InYN2 (R3m) / BLYP / formation energy: -0.71 eV per atom
fluorite-type MgF2 (Fm-3m), at 4 GPa / DFT-PBEsol / theoretical band gap: 6.49 eV [experiment: MgF2 (P42/mnm) at ambient pressure: band gap 12.2 eV]
NbS2 (P6_3/mmc) / DFT (LDA) / density of states within about 0.2 eV of the Fermi level: 0.832 states/eV per atom
ScGaAl2O6 (R3), biaxially strained by +4.5% in the (0001) plane, cell otherwise fixed / CHGNet 0.3.0 (machine-learned potential) / energy relative to the unstrained cell: 55.08 meV/atom / mean in-plane stress, positive in tension: 19.09 GPa